Simulation summary

r2SCAN gives OTi₃Zn in P6₃/mmc, no. 194 a mass density of 5.495 g/cm^3, a mean nearest-neighbor separation of 2.230 angstrom, a cell parameter a of 5.709 angstrom, a c of 4.818 angstrom and a mean distance between the oxygen site and the 6 closest atoms of 2.074 angstrom.
MACE-MPA-0 (machine-learned potential) gives IrMnSnTi in F4̄3m, no. 216 (remark: without LO-TO splitting) a highest-frequency Γ mode without LO–TO splitting of 213 cm-1.
OFR2 gives MoAlN2 in P3m1 a D(E) averaged from about 0.2 eV below to about 0.2 eV above EF of 0.742 states/eV per atom and a mean Fermi velocity ⟨vF⟩ of 2.332 10⁵ m/s.
HSE06 predicts that Ti6ZnAs2 in P-62m has a heat of formation of -0.66 eV/atom.